First-principles data

half-Heusler CuCdSb was studied in GGA-PBEsol, where its formation energy equals -0.01 eV per atom.
Tl₁₁CuPa₄F₃₂ (100) (space group Pm, No. 6) was studied in r²SCAN, where its surface energy equals 0.22 J/m².
Within r2SCAN+rVV10, MgAl₂Se₄ (space group I-4, No. 82) is found to have a volume of 25.1 Å³ per atom.
LiPt₃AlSi₅ (space group Imm2, No. 44) was studied in r²SCAN, where its volume equals 15.0 Å³ per atom.